DFT results

Within rev-vdW-DF2, WO(CH3)F3* → WOF3* + CH3* on W(110) is found to have a W-C distance in the transition state (breaking bond) of 2.82 Å, a magnitude of the transition state's imaginary frequency (rigid slab) of 136 cm-1, a net Bader charge on the adsorbate in the transition state of -1.85 e and a zero-point correction to the forward barrier of -0.06 eV.